Simulation summary

amorphous InGaZnO_x (In/Ga/Zn molar ratio 4/1/1), O atom (of a hydroxyl; neighbours In at 2.11 Å (which has 6 O), In at 2.29 Å (6 O), In at 2.38 Å (6 O); H at 0.980 Å; 0.98 Å from the defect) at interstitial H (charge +1; as a hydroxyl; nearest metals In at 2.4 Å, In at 2.6 Å, In at 2.7 Å, Ga at 2.8 Å and Ga at 2.8 Å), 1 eV smearing, energy calibration from the experimental ZnO peak position | r2SCAN with a full core hole (remark: such values missed their lab check; a learned potential made the glass; includes a lasting rearrangement of the glass) | X-ray absorption onset E_onset at the O K edge (0.25 Mb criterion) 533.32 eV | O K-edge XAS intensity-weighted average energy (IWAE, 528–548 eV) 539.43 eV | oxygen K-edge absorption peak energy (1st of 2 peaks) 535.2 eV | hν at the 2nd of 2 O K-edge absorption maxima 539.5 eV
Ru-for-Si substitution at the (011) twin boundary of MnP-structure NiSi, solute coverage of 3.01 nm⁻² | r2SCAN + Landauer transport (remark: this method missed its lab check on pure metals' clean boundaries; the solute changed the boundary's structure; may not be converged) | solute contribution to the specific grain boundary resistance 0.8 fΩ m² | area-normalized resistance 2.64 fΩ m² | mean reflection coefficient for electrons 59.8 % | Landauer–Büttiker conductance per unit area 0.2266 ×10¹⁵ S/m²
unfunctionalized RuO2(110), ordered monolayer of C6H6O (R-OH → RO* + H*, R = phenyl, H* on a surface anion), 5.1 molecules/nm², 2 per cell | rev-vdW-DF2 (remark: this kind of calculation missed its lab check; r2SCAN+rVV10's magnetism here may be an artefact; without spin, though the layer may be magnetic) | d_SAM (top uncoated-surface atom to top adsorbate atom, excl. H) 4.7 angstrom
HfZrO4 (Pc), Si on Hf's site next to W on Hf's site, polar orthorhombic phase, Hf and Zr in alternate (001) planes, charge -1, spin 3/2, about C1 symmetry, nucleus: O with 1 Zr at 2.09 Å, 1 W at 2.13 Å and 1 Hf at 2.14 Å, 2.13 Å from the atom with the most spin | PBEsol on HSE06 geometries (remark: the sign means little, as η is near 1) | CQ(¹⁷O) -1.97 MHz
t-zirconium dioxide, aluminum at the zirconium position (Al_Zr) | DD-RSH-CAM (remark: this method missed its lab check) | maximum stable charge state 3 e | minimum stable charge q_min -1 e
H2* + Cl* → HCl* + H* on Ti5Si3 (0001), mixed Si–Ti terminated surface | r2SCAN+rVV10//rev-vdW-DF2 (remark: the same calculation in rev-vdW-DF2 missed its lab check; run without spin, with rev-vdW-DF2's change with spin added; the program warned about an electronic state; only an estimate, as no saddle converged) | reaction barrier referenced to the separately adsorbed reactants 1.61 eV
rhombohedral LaAlO3 (R-3c), Ca on La's site, in its lowest form at each charge | HSE06 (remark: rough, as the host's stress is far from linear; the supercell may bias an open shell's anisotropy; not checked against measurements) | CTL (+1/0) referenced to the valence band edge, cell volume changed hydrostatically by -1.5% 0.122 eV | CTL (+1/0) referenced to the valence band edge, cell volume changed hydrostatically by +1.5% 0.139 eV | defect level E(+1/0) − Ev, (001) biaxial strain of +2% 0.142 eV | CTL (+1/0) from the valence band edge at -1% strain, [100] uniaxial loading, most favourable orientation 0.040 eV
F-covered HfN(100) at a coverage of 9.8 F atoms/nm², starting from the clean surface, reaction F(g) → F(surface), A = 0.81 nm² per surface cell | rev-vdW-DF2//r2SCAN+rVV10 (remark: not checked against measurements; a rebuilt layer, which a real surface needn't reach; r2SCAN+rVV10's magnetism here may be an artefact) | mean reaction energy between zero coverage and this coverage -6.06 eV
clean (110)-oriented GaAs surface, surface As atom (bonded to H and 3 Ga; 0.4 Å below the adsorbate-free surface's top heavy atom) beside the adsorbed product of the step H2O → OH* + H* (H2O dissociates at a bond to H), adsorbate coverage of 0.74 per nm² | r2SCAN ΔSCF on r2SCAN+rVV10 geometries (remark: its lab check passed, but had no case like this; its calibration, in a metal, may not carry over; the product may have lower forms) | BE(As 3d5/2) relative to E_vac of the surface prior to adsorption (single-line experimental calibration) 46.29 eV
single Ta atom inserted into an amorphous SiCN:H network with 39 at.% H, lowest-energy site per supercell, averaged over supercells | r2SCAN+rVV10 on r2SCAN geometries (remark: not checked against measurements; the glass is a bond-switching model; an electronic state is unsure) | (3+/2+) defect level above the top of the valence band 0.05 eV
bare Cu(100) substrate, ordered monolayer of the alcohol C10H5F17O (R-OH → RO* + ½ H2, R = 1H,1H,2H,2H-perfluorodecyl) | BEEF-vdW on rev-vdW-DF2 geometries (remark: not checked against measurements; a small difference, which magnifies errors) | differential reaction energy per molecule from 2.25 to 2.63 molecules/nm² (negative = favorable) -0.9 eV | differential reaction energy per molecule from 2.63 to 3.16 molecules/nm² (negative = favorable) -1.1 eV
reaction Co(Me-amd)2(g) + 1/2 (CH3)2NNH2(g) → Co(s) + 9/2 C2H4(g) + 11/6 N2(g) + 4/3 NH3(g), Me-amd: N,N'-dimethylacetamidinate | optB88-vdW//rev-vdW-DF2 (remark: this method missed its lab check, putting depositions too far uphill) | electronic energy change of the reaction, ΔE 1.20 eV | free energy change of the reaction at 200 °C, 1 bar of each gas -3.57 eV | free energy change of the reaction at 300 °C, 1 bar of each gas -4.45 eV | free energy change of the reaction at 400 °C, 1 bar of each gas -5.33 eV